Calculated properties

When conduction electrons in C16H16CdN6O8 in P-1 is calculated with r²SCAN + spin-orbit coupling (remark: The electrons are so heavy that they may hop rather than move in bands, which the calculation assumes), the Seebeck coefficient at 300 K and a carrier concentration of 1e+18 cm⁻³ is -735 μV K⁻¹, the Seebeck coefficient at 300 K and a carrier concentration of 1e+19 cm⁻³ is -537 μV K⁻¹, the Seebeck coefficient at 300 K and a carrier concentration of 1e+20 cm⁻³ is -338 μV K⁻¹ and the Seebeck coefficient at 300 K and a carrier concentration of 1e+21 cm⁻³ is -128 μV K⁻¹.
We ran HSE06 + spin-orbit coupling on holes in Ba3Te4O11 in P-1 (remark: The holes are so heavy that they may hop rather than move in bands, which the calculation assumes) and found that its Seebeck coefficient at 300 K and a carrier concentration of 1e+18 cm⁻³ is 713 μV K⁻¹, its Seebeck coefficient at 300 K and a carrier concentration of 1e+19 cm⁻³ is 515 μV K⁻¹, its Seebeck coefficient at 300 K and a carrier concentration of 1e+20 cm⁻³ is 316 μV K⁻¹ and its Seebeck coefficient at 300 K and a carrier concentration of 1e+21 cm⁻³ is 119 μV K⁻¹.
We ran HSE06 + spin-orbit coupling on electrons in Ba2CaSi4B2O14 in I-42m and found that its Seebeck coefficient at 300 K and a carrier concentration of 1e+18 cm⁻³ is -413 μV K⁻¹, its Seebeck coefficient at 300 K and a carrier concentration of 1e+19 cm⁻³ is -222 μV K⁻¹ and its Seebeck coefficient at 300 K and a carrier concentration of 1e+20 cm⁻³ is -73 μV K⁻¹.
We ran HSE06 + spin-orbit coupling on holes in the valence band of BLa6N3O6 in Cmcm and found that its Seebeck coefficient at 300 K and a carrier concentration of 1e+18 cm⁻³ is 672 μV K⁻¹, its Seebeck coefficient at 300 K and a carrier concentration of 1e+19 cm⁻³ is 474 μV K⁻¹, its Seebeck coefficient at 300 K and a carrier concentration of 1e+20 cm⁻³ is 276 μV K⁻¹ and its Seebeck coefficient at 300 K and a carrier concentration of 1e+21 cm⁻³ is 71 μV K⁻¹.
We ran HSE06 + spin-orbit coupling on holes in the valence band of Bi2O2Te in I4/mmm and found that its Seebeck coefficient at 300 K and a carrier concentration of 1e+18 cm⁻³ is 12 μV K⁻¹, its Seebeck coefficient at 300 K and a carrier concentration of 1e+19 cm⁻³ is 135 μV K⁻¹, its Seebeck coefficient at 300 K and a carrier concentration of 1e+20 cm⁻³ is 162 μV K⁻¹ and its Seebeck coefficient at 300 K and a carrier concentration of 1e+21 cm⁻³ is 28 μV K⁻¹.
We ran r²SCAN + spin-orbit coupling on conduction electrons in Ag2BaGeS4 in I-42m and found that its Seebeck coefficient at 300 K and a carrier concentration of 1e+18 cm⁻³ is -311 μV K⁻¹, its Seebeck coefficient at 300 K and a carrier concentration of 1e+19 cm⁻³ is -134 μV K⁻¹ and its Seebeck coefficient at 300 K and a carrier concentration of 1e+20 cm⁻³ is -36 μV K⁻¹.
When holes in the valence band of Ruddlesden–Popper Ag2La2O10Ti3 is calculated with HSE06 + spin-orbit coupling, the Seebeck coefficient at 300 K and a carrier concentration of 1e+18 cm⁻³ is 826 μV K⁻¹, the Seebeck coefficient at 300 K and a carrier concentration of 1e+19 cm⁻³ is 628 μV K⁻¹, the Seebeck coefficient at 300 K and a carrier concentration of 1e+20 cm⁻³ is 430 μV K⁻¹ and the Seebeck coefficient at 300 K and a carrier concentration of 1e+21 cm⁻³ is 235 μV K⁻¹.
We ran HSE06 + spin-orbit coupling on holes in the valence band of AsGeS in Pnna and found that its Seebeck coefficient at 300 K and a carrier concentration of 1e+18 cm⁻³ is 576 μV K⁻¹, its Seebeck coefficient at 300 K and a carrier concentration of 1e+19 cm⁻³ is 382 μV K⁻¹, its Seebeck coefficient at 300 K and a carrier concentration of 1e+20 cm⁻³ is 215 μV K⁻¹ and its Seebeck coefficient at 300 K and a carrier concentration of 1e+21 cm⁻³ is 101 μV K⁻¹.